Simulation summary

Task: estimate the r²SCAN result for Ca2LaTaN4 (space group Pmn2_1).
Answer: strongest IR peak position 587 1/cm, integrated intensity of the strongest infrared absorption band 2395 km/mol, sum of IR intensities 9168 km/mol and max. polar LO freq. 799 1/cm

Task: estimate the r²SCAN result for Cu2HgGeTeS3 (space group Cm).
Answer: calculated minimum direct band gap with spin-orbit coupling 0.17 eV

Q: What does r²SCAN give for GdZnPO (space group R-3m)?
A: The gravimetric heat capacity at constant volume (298 K) is 0.326 J/g·K.

Task: estimate the r²SCAN+rVV10 result for Tl2SnAs2S6 (space group P-3).
Answer: 1D u_rms(Tl) at 0 K 0.051 Å, 1D u_rms(Sn) at 0 K 0.039 Å, 1D u_rms(As) at 0 K 0.046 Å and 1D u_rms(S) at 0 K 0.060 Å